{"formula": "tetragonal Al₂BiSb", "sg": "No. 122", "case": "neutral missing aluminum atom", "xc": "r²SCAN+rVV10", "vacancy-induced Δμ_tot [μ_B]": 0.00}
{"formula": "cubic NaPd₃O₄", "sg": "No. 223", "case": "neutral missing oxygen atom", "xc": "DFT-r2SCAN", "vacancy-induced Δμ_tot [μ_B]": 0.00}
{"formula": "ZnGa2Ge3Te2", "sg": "C2", "case": "neutral Te vacancy", "xc": "DFT-r2SCAN", "vacancy-induced Δμ_tot [μ_B]": 0.00}
{"formula": "rhombohedral Bi₂CdS₄", "sg": "No. 166", "case": "neutral missing sulfur atom", "xc": "HSE06+D3", "vacancy-induced Δμ_tot [μ_B]": 0.00}